r²SCAN on HSE06 geometries run on 4H-SiC (space group P63mc), Ni on Si's site, 4H polytype, charge -2, spin 1, on the hexagonal site of Si, about C3v symmetry, nucleus: C with 3 Si at 1.81 Å and 1 Ni at 2.03 Å, 2.03 Å from the atom with the most spin (remark: in a test radical the isotropic part was over 25% off the all-electron value) finished: carbon-13 contact hyperfine coupling = -0.45 MHz, ¹³C anisotropic hyperfine parameter b (A∥ = a + 2b) = 0.54 MHz
PBEsol on HSE06 geometries run on cubic diamond (C), boron-vacancy complex, charge 0, spin 1/2, about Cs symmetry, nucleus: C with 3 C at 1.50 to 1.51 Å, 2.67 Å from the atom with the most spin (remark: may be spin-contaminated) finished: carbon-13 contact hyperfine coupling = -8.82 MHz, ¹³C anisotropic hyperfine parameter b (A∥ = a + 2b) = -5.84 MHz, Voronoi spin population of the atom = -0.055 electrons